Computed values

compound; case; functional; remark; result
•Si≡Si_3 centre near the interface of Si(001)/SiO₂/HfO₂; 0.6 Å into the Si from interface 4, the lower (001) face of Si against SiO2, total charge 0, reaction: Si• + H2 → Si-H + H; DFT-HSE06; "one path at one site in one model; the released atom ends up bonded, not free; an end point may not be fully relaxed; the path dips below its end; this method missed its lab check"; E_FS − E(DB⁰) − E(H₂, gas) 0.66 eV
dangling bond of Si3≡C• type near the Al₂O₃/4H-SiC(0001) interface; 0.9 Å into the 4H-SiC from interface 2, the C face, (000-1), of 4H-SiC against Al2O3, total charge 0, reaction: C• + H2 → C-H + H; HISS; "one path at one site in one model; the released atom ends up bonded, not free; the products have a lower arrangement; the same calculation in HSE06 missed its lab check"; E_FS − E(DB⁰) − E(H₂, gas) 0.64 eV
silicon dangling bond back-bonded to three oxygen atoms near the interface of SiO₂ with Si(001); 3.1 Å into the amorphous SiO2 from interface 1, total charge 0, reaction: Si• + H2 → Si-H + H; DFT-r2SCAN; "one path at one site in one model; an end point may not be fully relaxed; the products have a lower arrangement; the same calculation in HSE06 missed its lab check"; E_FS − E(DB⁰) − E(H₂, gas) 0.31 eV
dangling bond of C3≡Si• type near the SiO₂/4H-SiC(112̄0) interface; 0.8 Å into the 4H-SiC from interface 1, total charge 0, reaction: Si• + H2 → Si-H + H; DFT-r2SCAN; "one path at one site in one model; the end is hardly a minimum; the same calculation in HSE06 missed its lab check"; E_FS − E(DB⁰) − E(H₂, gas) 0.71 eV
a Ge dangling bond (backed by three O) near the interface of nitrided GeO2 on Ge(001); 5.1 Å into the amorphous GeO2 from interface 1, total charge 0, reaction: Ge• + H2 → Ge-H + H; HISS; "one path at one site in one model; the end was held apart, and is no minimum; not checked against measurements"; E_FS − E(DB⁰) − E(H₂, gas) 0.91 eV
near-interface Si dangling bond backed by three N, Si₃N₄ on the polar faces of GaN; 1.0 Å into the amorphous Si3N4 from interface 2, the N face, (000-1), of GaN against Si3N4, total charge 0, reaction: Si• + H2 → Si-H + H; LC-ωPBE; "one path at one site in one model; the products have a lower arrangement; not checked against measurements"; E_FS − E(DB⁰) − E(H₂, gas) 0.52 eV
near-interface Ga dangling bond backed by three N, Si₃N₄ on the polar faces of Al₀.₂₅Ga₀.₇₅N; 0.6 Å into the Al0.25Ga0.75N from interface 1, the metal face, (0001), of Al0.25Ga0.75N against Si3N4, total charge 0, reaction: Ga• + H2 → Ga-H + H; LC-ωPBE; "one path at one site in one model; the released atom ends up bonded, not free; an end point may not be fully relaxed; not checked against measurements"; "E_FS − E(DB⁰) − E(H₂, gas) 0.99 eV; reaction energy at infinite separation of reactants and products 0.89 eV"
near-interface Ga dangling bond backed by three N, HfO₂ on GaN(0001); 0.7 Å into the GaN from interface 1, the Ga face, (0001), of GaN against HfO2, total charge 0, reaction: Ga• + H2 → Ga-H + H; RPBE; "one path at one site in one model; the end was held apart, and is no minimum; the released atom ends up bonded, not free; not checked against measurements"; E_FS − E(DB⁰) − E(H₂, gas) 1.56 eV
a Ge dangling bond (backed by two Ge and one O) near the interface of Al2O3 on Ge(001); 0.3 Å into the Ge from interface 2, the lower (001) face of Ge against Al2O3, total charge 0, reaction: Ge• + H2 → Ge-H + H; DFT-r2SCAN; "one path at one site in one model; the released atom ends up bonded, not free; an end point may not be fully relaxed; not checked against measurements"; "E_FS − E(DB⁰) − E(H₂, gas) 0.58 eV; reaction energy at infinite separation of reactants and products 1.76 eV"